Simulation summary

We ran LAK on r²SCAN geometries on diamond (Fd-3m) with Te on 0.781% of the C sites (1.4×10²¹ cm⁻³) (periodic array of neutral dopants, at the undoped r2SCAN lattice, site symmetry 3m, no spin-orbit coupling) (remark: not checked against measurements; another form is close in energy, and other methods may prefer it) and found that its v_doped/v_undoped (conduction band velocity, supercell folding corrected, at the filling level for one electron per dopant) is 0.91, its retained spectral weight (unfolded conduction band, at the level for 1 electron/dopant) is 70 %, its tellurium admixture in the conduction band at the level reached if each dopant gave one electron is 13 % and its wavefunction weight of the undoped conduction band on the replaced atom, at the nominal Fermi level for one electron per impurity atom is 0.8 %.
We ran r²SCAN on a nitrogen dangling bond with three Ga neighbours plus an added H atom, near the interface of a HfO₂ on GaN(0001) stack (1.3 Å into the GaN from interface 2, the N face, (000-1), of GaN against HfO2) (remark: one site in one model; this method missed its lab check) and found that its d(N-H), q = 0 is 1.017 angstrom, its ω_e of the N-H stretch, charge state 0 is 3473 1/cm, its anharmonic N-H stretch LVM frequency, charge state 0 is 3322 1/cm, its harmonic ν(N-D) at q = 0 is 2538 1/cm and its anharmonic N-D stretch wavenumber at charge state 0 is 2457 1/cm.
We ran r²SCAN+rVV10 on Ti(OiPr)4 adsorbed on fluorinated bixbyite In2O3(111), with 3.4 bridging F per nm² (coverage 0.56 per nm², intact) (remark: a bond of the surface opens) and found that its total Bader charge summed over the adsorbate atoms, net of nuclear charge is 0.07 e and its shift in the local vacuum level above the surface upon adsorption is -1.17 eV.
We ran r²SCAN on r²SCAN+rVV10 geometries on the adsorbed product of the step Zr(NMe2)4 → Zr(NMe2)3* + NMe2* on pristine TiN (100) facet (coverage 0.86 per nm²) (remark: the program warned about the relaxation's electronic state; the product may have lower forms) and found that its work function of the adsorbate-covered surface is 2.28 eV.
We ran r²SCAN+rVV10 on the 16-formula-unit anatase TiO₂ cell containing 1 Bi_Ti and 1 F_O (lowest arrangement found, stress-free, space group P1, the ideal anatase cell's axes a ≤ b) (remark: not checked against measurements; functionals give different space groups; the cell is polar, so this may be a frozen ferroelectric's response; includes local shifts around the defects) and found that its P_ionic from formal oxidation states is 2.9 μC/cm2.
When polar orthorhombic (Pca21) ZrO2 with La on 6.25% of the cation sites and compensating vacancies on 1.56% of the O sites (clamped to the polar phase's (001) plane at -1% biaxial strain, in its own lowest orientation, one quasi-random Zr30La2O63 cell) is calculated with LDA (remark: not checked against measurements), the energy relative to the polar orthorhombic Pca2_1 film is 0.0 meV per formula unit.
When a freestanding (111)-oriented ZrO₂ thin film 6 cation layers thick, cut from the ferroelectric orthorhombic Pca2_1 phase (polar axis c, with 1 × (OH⁻ added on the positive face and H⁺ added on the negative face), doped with 2 Gd for Zr and 1 O vacancy per 46 Å² cell, dopants in the outermost cation layer at the polarization's negative face) is calculated with PBEsol on r²SCAN+rVV10 geometries (remark: not checked against measurements; includes a lasting rearrangement of the host; sensitive to the arrangement of H), the vacuum-level step change ΔΔE_vac (doped minus undoped, positive minus negative side of the polarisation) is 0.68 eV.
We ran r²SCAN on W(Zn) Σ3 (112)/[11̄0] symmetric tilt grain boundary, bcc W host with Zn at the boundary (one solute atom per 0.74 nm²) (remark: only its sign was checked against measurements) and found that its solute-induced change in the work of separation per solute atom in the Rice-Wang model, solute staying where cleavage leaves it (negative = embrittling) is -1.33 eV and its solute-induced change in work of separation, without solute migration to a more stable surface site is -0.29 J m⁻².
When the reaction In(OiPr)3* → In vacancy + In(OiPr)3(g) at a top In atom (originally bonded to 6 F) on InF₃ surface with (011̄2) orientation (1.17 nm² cell) is calculated with ωB97M-V//r²SCAN+rVV10 (remark: not checked against measurements; a state may be metastable), the E_des(etch product) is 5.09 eV.
We ran transition-state theory on HSE06-D3(BJ)//r²SCAN+rVV10 on the reaction SiCl2(g) + Cl* → SiCl3* (insertion in a surface bond) at a surface Si atom on Cl-covered Si(001)-2×1, with one P atom just under the site (2.36 nm² cell) (remark: not checked against measurements; its electronic state is in doubt; this method's largest rise lies between other states) and found that its log10 of the rate constant in s⁻¹ from the start of the path at 400 °C is 10.6 and its log10 of the rate constant in s⁻¹ from the start of the path at 600 °C is 10.8.
When an O atom (bonded to 1 Ga and 3 Zn at 1.89 to 2.09 Å) (the 2nd highest in coupling of 3 such) in a-GaZnO (Ga:Zn = 1:2) (defect-free, quenched sample 5) is calculated with HSE06 on r²SCAN geometries (remark: such values missed their lab check; a learned potential made the glass), the ¹⁷O NMR quadrupolar coupling parameter C_Q is 2.34 MHz.
We ran rev-vdW-DF2 on an ordered monolayer of the aminosilane C14H16F17NSi (O-H* + R-SiMe2(NMe2) → O-SiMe2R* + HNMe2, R = 1H,1H,2H,2H-perfluorodecyl) on 4H-SiC(0001) with one OH on every top-layer Si atom (3.05 molecules per nm², 1 per cell) (remark: not checked against measurements; on the hexagonally stacked one of this polytype's two terraces; the reference surface relaxed to a lower form) and found that its energy change per molecule on reaction of the gas with the uncoated surface (negative if energy is released) is -0.76 eV and its reaction energy per unit area relative to the uncoated surface and gas-phase molecules (negative = favorable) is -2.3 eV/nm².